DFT results

Sc2Pt2Al (#127); DFT (r2SCAN); calculated density: 9.23 g/cm³; E_compound − E_competing phases: 148 meV atom⁻¹; cohesive energy Ec: 5.72 eV atom⁻¹; N(EF): 0.79 per eV per atom
U2IrGe2 (#12), NSP calculation; DFT (r2SCAN); calculated density: 13.70 g/cm³; cohesive energy Ec: 5.58 eV atom⁻¹; N(EF): 2.224 per eV per atom
L21 Cu2MnAl; DFT (r2SCAN); calculated density: 6.74 g/cm³; cohesive energy Ec: 3.88 eV atom⁻¹; N(EF): 0.303 per eV per atom; vs expt.: density 6.55 g/cm³ (bcc, 298 K)
D8m pentavanadium trisilicide; DFT (r2SCAN); calculated density: 5.48 g/cm³; E_compound − E_competing phases: -74 meV atom⁻¹; cohesive energy Ec: 5.29 eV atom⁻¹; N(EF): 0.58 per eV per atom; vs expt.: density 5.3 g/cm³ (D8m)
Li3AlF6 (lithium hexafluoroaluminate) (#14); DFT (r2SCAN); calculated density: 2.96 g/cm³; E_compound − E_competing phases: 19 meV atom⁻¹; cohesive energy Ec: 4.82 eV atom⁻¹
CaCo2O4 (#10), NSP calculation; r2SCAN+U; calculated density: 4.96 g/cm³
V6Pd (#148); DFT-PBE; calculated density: 6.99 g/cm³; E_compound − E_competing phases: 171 meV atom⁻¹; cohesive energy Ec: 5.06 eV atom⁻¹; N(EF): 1.26 per eV per atom
tolbachite (CuCl2) (C2/m); r2SCAN+rVV10; calculated density: 3.51 g/cm³; E_compound − E_competing phases: -159 meV atom⁻¹; cohesive energy Ec: 3.06 eV atom⁻¹; vs expt.: density 3.39 g/cm³ (293 to 298 K), cohesive energy 2.85 eV per atom (heats of formation)
Li6Fe3Sc5S14 (#156); DFT (r2SCAN); calculated density: 2.84 g/cm³; E_compound − E_competing phases: 61 meV atom⁻¹; cohesive energy Ec: 4.63 eV atom⁻¹; N(EF): 0.19 per eV per atom
PbZrO3 (Amm2); DFT (r2SCAN); calculated density: 7.84 g/cm³; E_compound − E_competing phases: 41 meV atom⁻¹; cohesive energy Ec: 6.11 eV atom⁻¹; vs expt.: PbZrO3 (Pbam): density 8.3 g/cm³
PbAu2S2 (#15); r2SCAN+rVV10; calculated density: 9.17 g/cm³; E_compound − E_competing phases: 12 meV atom⁻¹; cohesive energy Ec: 3.67 eV atom⁻¹
KLa2Cl5 (#140); DFT (r2SCAN); calculated density: 3.73 g/cm³; E_compound − E_competing phases: 79 meV atom⁻¹; cohesive energy Ec: 4.27 eV atom⁻¹